Simulation summary

Crystal & Space group & Theory & Interband ε2 (3 eV) & Interband ε2 (5 eV) \\
\hline
GaAu$_{6}$CuBa$_{2}$ & R-3m & r2SCAN & 7.7 & 5.0 \\